DFT results

- Pt2SnSi2 [P63/mmc], Ga substituting for Sn, 1 in 8: BEEF-vdW density of states within about 0.4 eV of the Fermi energy 0.323 states/eV per atom